compound  symmetry  system  functional  result
LaCuO3  R-3c  Na substituting for La, 1 in 8  r2SCAN  density of states within about 0.4 eV of the Fermi energy 0.245 states/eV per atom
La3Sn4Bi  I4/mcm  -  rMS-RPBEl  density of states within about 0.4 eV of the Fermi energy 0.571 states/eV per atom
GaCuPdIr  F4̄3m  -  HSEsol  density of states within about 0.4 eV of the Fermi energy 0.250 states/eV per atom
Ag₁₁Sr₃  C2/m  K atom occupying a Sr lattice site (16-fold site), 1 out of 6  r2SCAN  density of states within about 0.4 eV of the Fermi energy 0.313 states/eV per atom
Zn₄Ir₄YLa₃Ca₄  C2  -  r2SCAN+SOC  density of states within about 0.4 eV of the Fermi energy 0.620 states/eV per atom
Al₆Ba₅  P6̄m2  K atom occupying a Ba lattice site (5-fold site), 1 out of 15  HSE03  density of states within about 0.4 eV of the Fermi energy 0.575 states/eV per atom
Rh₂SrO₆  P3̄1m  neutral vacancy on the O sublattice, 27 atoms per supercell  r2SCAN  density of states within about 0.4 eV of the Fermi energy 0.431 states/eV per atom; spin polarisation near the Fermi level -44.90 %; net spin magnetization integrated over the cell 9.989 Bohr magnetons; maximum site-projected spin moment 0.895 Bohr magnetons
Mo₂Nb₂S₇Se  Pm  neutral vacancy on the S sublattice (site 1 of 7), 24 atoms per supercell  GFN1-xTB (tight binding)  density of states within about 0.4 eV of the Fermi energy 0.543 states/eV per atom